First-principles data

Calculations on substitutional Lu on the Y site (Lu_{Y}) in Ag6MgY in No. 12 (1 in 4) with DFT (r2SCAN) yield a unit cell dimension a of 9.431 Å, a lattice parameter b of 4.191 Å, a length of lattice vector c of 8.434 Å, a ⟨dNN⟩ (dopant site, 12-fold coordination) of 2.996 Å and a volumetric strain based on volume per atom of -0.591 %. With r2SCAN+rVV10, we obtain for substitutional Zn on the Pt site (Zn_{Pt}) (site 3 of 5) in BiMg3Pt12 in No. 123 (1 in 24) (remark: doubtful: it includes the strain energy of another functional's geometry) a substitution energy E_sub of -0.59 eV. With HISS+SOC, we obtain for the (001) surface of BiGaO3 in No. 14 (7.5 Å film) a calculated Eg of 4.53 eV. With DFT (PBEsol), we obtain for InLaMgZn2 in No. 22 a formation energy of -0.35 eV/atom.